Computed values

When ordered Sc0.5In0.5N in P3m1, no. 156 is calculated with SCAN (remark: doubtful: it includes the strain energy of another functional's geometry), the energy of formation is -0.99 eV/atom.